Simulation summary

With r²SCAN+rVV10, we obtain for the reaction Ta(NtBu)(NMe2)3 → Ta(NtBu)(NMe2)2* + NMe2* (Ta(NtBu)(NMe2)3 = (tert-butylimido)tris(dimethylamido)tantalum) at a full inhibitor layer of aniline (bound by aniline → C6H6N* + ½ H2; 2.7 per nm²), less one molecule per cell, on clean (110) surface of tungsten (in-plane cell area 1.48 nm²) a transition-state Bader charge of the reacting W atom of 0.38 e, a transition-state Bader charge of the reacting Ta atom of 2.13 e and a transition-state Bader charge of the reacting N atom of -1.20 e.